Simulation summary

* In2Ge2O7 (space group Fd-3m), Sr substitutional on In (SrIn), 1 in every 8 substituted: r2SCAN+rVV10 substitutional energy -0.9 eV
* IrCaSr2 (space group Pnma), Co substitutional on Ir (CoIr), 1 in every 8 substituted: AM05 (remark: doubtful: it includes the strain energy of another functional's geometry) substitutional energy 1.6 eV
* SiSTe (space group P-1), Sb substitutional on Si (SbSi), 1 in every 12 substituted: r2SCAN+D3(BJ) (remark: doubtful: it includes the strain energy of another functional's geometry) substitutional energy 1.7 eV
* Sn3NbS8, Sb substitutional on Nb (SbNb) in a sheet, 1 in every 4 substituted: r2SCAN+SOC (remark: doubtful: it includes the strain energy of another functional's geometry) substitutional energy 2.2 eV
* 4Hb-TaS2, Sb substitutional on S (SbS) (site 1 of 2), 1 in every 24 substituted: HSE06+D3(BJ) substitutional energy 2.2 eV
* WSc6Sb2 (space group P31m), Zr substitutional on Sc (ZrSc) (11-fold site), 1 in every 18 substituted: HSE06 hybrid DFT (remark: doubtful: it includes the strain energy of another functional's geometry) substitutional energy 0.5 eV
* SnGe5 (space group P21/m), Si substituting for Sn, 1 in 8: optB88-vdW (remark: doubtful: it includes the strain energy of another functional's geometry) substitutional energy 0.0 eV
* MgCa2O3 (space group P-3m1), As substitutional on O (AsO) (next to 3 Ca and 3 Mg), 1 in every 12 substituted: HSE06 hybrid DFT substitutional energy 7.9 eV